Calculated properties

ordered CoGe0.25Si0.75 (space group R3) by DFT (PBE) => volume 11.3 Å³ per atom